Computed values

Formula & Symmetry & System & Functional & Remark & Result \\
\hline
Au2CuSn3 & C2/m & (100) surface, 6.5 Å film & r2SCAN & - & density of states N(E) averaged over approximately E_F ± 0.2 eV 0.420 states/eV per atom \\
Rh3Cu & P-6m2 & (11-20) surface, 8.0 Å film & LDA & - & density of states N(E) averaged over approximately E_F ± 0.2 eV 1.478 states/eV per atom \\
TiNb₃C₂As₂ & P3m1, #156 & - & optB88-vdW & - & density of states N(E) averaged over approximately E_F ± 0.2 eV 0.285 states/eV per atom \\
NiSe & P-3m1 & sheet, 2 layers & HSE06 & - & density of states N(E) averaged over approximately E_F ± 0.2 eV 0.557 states/eV per atom \\
RuIn₃ & Pnma, #62 & (100) slab, 7.3 Å film & HSE06 & - & density of states N(E) averaged over approximately E_F ± 0.2 eV 0.321 states/eV per atom \\
PdNiSn & P21/m & - & r2SCAN & - & density of states N(E) averaged over approximately E_F ± 0.2 eV 0.374 states/eV per atom \\
Rh4PtAl5 & P4/mmm & - & BEEF-vdW & - & density of states N(E) averaged over approximately E_F ± 0.2 eV 0.279 states/eV per atom \\
La₅NS₄ & R3̄m, #166 & (100) slab, 13.6 Å film & HSE06 & - & density of states N(E) averaged over approximately E_F ± 0.2 eV 0.363 states/eV per atom \\
NiTe & R3m, #160 & (112̄0) slab, 5.2 Å film & r²SCAN+rVV10+SOC & - & density of states N(E) averaged over approximately E_F ± 0.2 eV 0.684 states/eV per atom \\
AuCu2Zn & Pmmm & (110) surface, 8.7 Å film & PBEsol & - & density of states N(E) averaged over approximately E_F ± 0.2 eV 0.314 states/eV per atom \\
MnBSi & P2₁/m, #11 & (010) slab, 5.7 Å film & mBEEF & doubtful & density of states N(E) averaged over approximately E_F ± 0.2 eV 0.333 states/eV per atom; spin polarization near the Fermi level -12.54 %; maximum atom-resolved spin moment 2.757 Bohr magnetons \\
BaPdAs & - & film, in (112̄0) orientation,, about 9 Å thick, with Pt for the outermost Pd & vdW-DF2 & - & density of states N(E) averaged over approximately E_F ± 0.2 eV 0.829 states/eV per atom \\